4H-carborundum, ruthenium substituting for silicon (Ru(Si)), 4H polytype, charge +1, spin 1/2, on the hexagonal site of Si, about C1 symmetry, nucleus: Ru with 4 C at 1.95 to 1.97 Å, part of the defect and with the most spin; DD-PBE0 on HSE06 geometries (remark: sensitive to the k-mesh); net spin within the atom's Voronoi cell 0.673 electrons
α-cristobalite SiO₂ (101) with a trimethylsiloxy grafting density of 2.4 nm⁻² and a surface OH density of 2.4 nm⁻², C atom (in a molecule with no bond to the surface; bonded to 3 H and C; 2.2 Å above the adsorbate-free surface's top heavy atom) of intact adsorbed Hf(MeCp)2Me(OMe), coverage 0.61 per nm²; HSE06 ΔSCF on r2SCAN+rVV10 geometries (remark: its lab check passed, but had no case like this; one of several forms of this termination); BE(C 1s) relative to E_vac of the surface prior to adsorption (single-line experimental calibration) 289.71 eV
a single V adatom on Hf(0001); r2SCAN+rVV10 (remark: this method missed its lab check on barriers; the slab's magnetism may be an artefact); E_d (hopping, easiest direction) 0.096 eV
regular O atom (as a self-trapping site) near the interface of amorphous Al2O3 on amorphous InGaZn4O7, 3.0 Å into the amorphous Al2O3 from interface 1, at a site bonded to 2 Al; HSE06 (remark: one site in one model; this method missed its lab check); isotropic O-17 hyperfine coupling constant of the atom with the largest spin density, charge state +1 -81.4 MHz
Mo3Al (Pm-3n), K migration by the vacancy mechanism, on Mo's site, paired with a vacancy of Mo, rich limits set by the pure elements or spontaneous vacancies, ignoring other compounds; optB86b-vdW on r2SCAN geometries (remark: the same calculation in r2SCAN missed its lab check; diffusion in real samples may be far faster); E_a for diffusion, equilibrium c_v, Mo-rich 5.26 eV; E_a for diffusion, equilibrium c_v, Al-rich 4.96 eV
amorphous In-Ga-Zn oxide (In:Ga:Zn = 2:1:2), O atom (bonded to 1 In, 1 Ga and 2 Zn; 3.75 Å from the defect) at interstitial H (charge -1; as H on metal; nearest metals Ga at 1.6 Å, Ga at 1.9 Å, Zn at 3.1 Å, In at 3.1 Å and Ga at 3.4 Å); LAK on r2SCAN geometries (remark: such values missed their lab check; a learned potential made the glass; usually not the lowest form at this charge; includes a lasting rearrangement of the glass); C_Q(¹⁷O) -2.02 MHz
cubic scandium sesquioxide, pair made of a vacancy on the scandium sublattice and nitrogen substituting for oxygen (V(Sc)–N(O)), in its lowest form at each charge; HSE06 (remark: its two charges lie on unlike sites or axes; not checked against measurements); ε(+4/+2) − E_v 1.08 eV
a-InGaZnO₄ (cooling rate 3 K/ps), O atom (neighbours Ga at 1.85 Å (which has 4 O), In at 2.06 Å (5 O), In at 2.26 Å (5 O); 3.21 Å from the defect) at an O vacancy (charge 0; the missing O was bonded to 3 In and 1 Zn; nearest metals Zn at 1.7 Å, In at 1.8 Å, In at 2.6 Å, In at 3.1 Å and In at 3.3 Å), 1 eV broadening, energy scale calibrated to ZnO's measured peak; r2SCAN with half a core hole (remark: such values missed their lab check; a learned potential made the glass); oxygen K-edge photoabsorption onset (defined by σ reaching 0.25 Mb) 531.18 eV; center of gravity of the O K-edge absorption from 528 to 548 eV 538.42 eV; O K-edge absorption peak energy (single peak) 537.4 eV
amorphous In-Ga oxide (In:Ga = 1:2), Ga atom (neighbours O at 1.91, 1.93, 1.94, 2.03, 2.09 and 2.20 Å; nearest metal Ga at 2.78 Å; 3.76 Å from the defect) at an O vacancy (charge +2; the missing O was bonded to 3 Ga; nearest metals Ga at 1.9 Å, Ga at 2.2 Å, Ga at 2.6 Å, In at 2.8 Å and Ga at 3.1 Å); r2SCAN ΔSCF (remark: not checked against measurements; a learned potential made the glass; includes a lasting rearrangement of the glass; without the cell's charged background, about 0.2 eV higher per unit of positive charge); Ga 2p binding energy relative to the average for gallium in the defect-free film -0.08 eV
amorphous TiSi2O6, one Ne atom, at one cell's bottleneck, in a ring of 2 Ti, 4 Si and 6 O atoms, centred 1.91 Å from the nearest atom of the undisturbed glass, closest contact Ne to O 2.45 Å; r2SCAN on r2SCAN+rVV10 geometries (remark: not checked against measurements; a learned potential made the glass; counted from a lower form of the glass); E_TS − E_min for diffusion (TS: highest point of the easiest path through the glass, min: lowest-energy site) 0.53 eV
Ru-for-Al substitution at the coincidence-site-lattice interface of NiAl(110) with O-terminated α-quartz SiO₂(0001), one solute atom per 1.74 nm², matched at 15:8 surface cells, rotated by 30°, SiO2 strained by 2.9% and 0.8%; PBEsol (remark: not checked against measurements; an idealized interface, with no sites tried inside the SiO2; the partner has distorted); lowest segregation energy, referenced to a substitutional site in bulk NiAl (negative values favour segregation) -0.17 eV
rhombohedral LaAlO3 (R-3c), Ti on Al's site, net spin 0 μB at charge +1 and 1 μB at charge 0; DD-r2SCAN; configuration coordinate displacement ΔQ for the +1/0 transition 1.82 amu^½ Å; maximum displacement of any atom between the q = +1 and q = 0 geometries 0.10 Å